First-principles data

Cd4 Hg1 S2 Te3 (No. 8), -1% (100) biaxial strain | DFT (PBE) | a-axis lattice constant 14.94 Å | b 4.458 Å | c-axis lattice parameter 10.89 Å | ρ$_{calc}$ 5.752 g/cm3 | average nearest-neighbor distance 2.654 Å | shortest Hg nearest-neighbour distance 2.657 Å